Calculated properties

a single Mn adatom on Ir(111); transition-state theory on PBEsol with r²SCAN+rVV10's prefactor (remark: the same calculation in r2SCAN+rVV10 missed its lab check on barriers); jump rate per path along the easiest diffusion direction at 25 °C 6.2e+08 s⁻¹; jump rate per path along the easiest diffusion direction at 100 °C 3.3e+09 s⁻¹; jump rate per path along the easiest diffusion direction at 250 °C 2.2e+10 s⁻¹; jump rate per path along the easiest diffusion direction at 400 °C 6.2e+10 s⁻¹
the first intermediate in the aqueous cleavage of the Si-O bond of Si(OSiH3)(OH)2-OSiH3 (a cluster model of SiO2) by acid hydrolysis with H3O⁺, 3 further explicit waters, etchant at 1 mol/L, associative path; at this point: adduct; B3LYP-D4/C-PCM; r(Si–O_leaving) 1.699 Å
the reaction CH3N(CH2)CH2CN(CH3)CH3* → CH3N(CH)CH2CN(CH3)CH3* + H* on Ni(111); RPBE//rev-vdW-DF2 (remark: not checked against measurements); reaction energy with each species adsorbed separately 0.15 eV
lanthanum tritelluride (LaTe3) [Cmcm], after r2SCAN structural relaxation, unit cell with a < c < b; r²SCAN + Boltzmann transport with a constant mean free path (remark: not checked against measurements; without dispersion, so weakly bound layers or chains may lie too far apart); transverse orbital magnetoresistance Δρ/ρ at Bλ = 100 T nm (averaged over three axes) 2.3 %; transverse orbital magnetoresistance Δρ/ρ at Bλ = 1000 T nm (averaged over three axes) 97 %; longitudinal orbital MR ratio [ρ(B) − ρ(0)]/ρ(0) at Bℓ = 100 T nm, three-axis mean 0.53 %; longitudinal orbital MR ratio [ρ(B) − ρ(0)]/ρ(0) at Bℓ = 1000 T nm, three-axis mean 15 %
atomic O on the Rh(100) surface, the most weakly bound atom of an adsorbed layer of 10.4 O atoms/nm² (6 per cell), with the others left on the surface, most stable site; rev-vdW-DF2 (remark: the layer reconstructs the surface, and other reconstructions may be lower); height h of O above the top atoms of the bare surface 1.40 Å; nearest-neighbor O–Rh distance 2.00 Å; d(O–O) to the nearest other atom of the adlayer 2.83 Å; O Bader charge -0.68 e
a-Ga2O3, Ga atom (bonded to 5 O; 3.79 Å from the defect) at an O vacancy holding one H (charge -1; as H on metal; the missing O was bonded to 3 Ga; nearest metals Ga at 1.6 Å, Ga at 1.9 Å, Ga at 2.4 Å, Ga at 3.2 Å and Ga at 3.5 Å); LAK on r²SCAN geometries (remark: such values missed their lab check; a learned potential made the glass; metals trap two of the electrons, and in HSE06 such forms are almost never as stable as charge +1); ⁷¹Ga quadrupolar coupling constant C_Q 29.2 MHz
h-boron nitride, nitrogen–boron divacancy, at the measured lattice, charge -1, spin 1/2, about C2v symmetry, nucleus: B with 3 N at 1.44 to 1.47 Å, 2.87 Å from the atom with the most spin, mean of 2 alike; HSE06 hybrid DFT; boron-11 quadrupole coupling constant (QCC) 3.63 MHz; EFG asymmetry parameter η 0.12; N↑ − N↓ in the atom's Voronoi cell -0.002 electrons; l = 1 component of the spin population in the atom's PAW sphere -0.001 electrons
gaseous ZnHBr⁻, doublet, anion of: bromohydridozinc; ωB97X-D3(BJ); charge on the Zn atom from Hirshfeld population analysis (HPA) -0.18 e; charge on the H atom from Hirshfeld population analysis (HPA) -0.26 e; charge on the Br atom from Hirshfeld population analysis (HPA) -0.57 e; Hirshfeld spin density on Zn 0.79; Hirshfeld spin density on H 0.12; Hirshfeld spin density on Br 0.09
amorphous phase of InGaZnO4 (3 K/ps quench), Zn atom (bonded to 4 O at 1.89 to 2.12 Å), defect-free, melt-quenched sample 4; LAK on r²SCAN geometries (remark: such values missed their lab check; a learned potential made the glass; the sign means little, as η is near 1); C_Q(⁶⁷Zn) 32.0 MHz
oxygen vacancy in amorphous In–Zn–O (In:Zn = 1:3), N = 153 atoms, sample 1; r2SCAN meta-GGA (remark: a learned potential made the glass; not checked against measurements); long-range migration barrier from the lowest-energy site, charge state +2 0.90 eV
amorphous Si3N4 with 4.3 NH2 and 4.3 NH per nm², carrying the product of Mo(CO)6 → Mo(CO)5* + CO, reaction Mo(CO)5* + H2 → Mo(CO)4(H2)* + CO, cell footprint 1.16 nm², gas pressure set to 10 Pa; transition-state theory on rev-vdW-DF2//r²SCAN+rVV10 (remark: not checked against measurements; its edge-sharing tetrahedra may be unusually reactive; one patch of a glass that a learned potential made; the ligand could probably leave far faster unaided; the slab has a lower form); log10(r_net / s⁻¹) per site at 150 °C, competing reactions neglected -11.0; log10(r_net / s⁻¹) per site at 250 °C, competing reactions neglected -7.8; log10(r_net / s⁻¹) per site at 350 °C, competing reactions neglected -5.6; log10(r_net / s⁻¹) per site at 450 °C, competing reactions neglected -4.0
H-adatom-covered hexagonal MoSi2(10-11) (Si-terminated), slab cell with a surface area of 1.07 nm²; rev-vdW-DF2 (remark: not checked against measurements); mean reaction energy per adsorbate for forming the adlayer from H2(g), at 16.9 nm⁻² -0.21 eV; mean reaction energy per adsorbate for forming the adlayer from H2(g), at 20.6 nm⁻² -0.11 eV